Calculated properties

* Y2Se2S (space group Pnma): r2SCAN+rVV10 net spin moment 0.00 μB/atom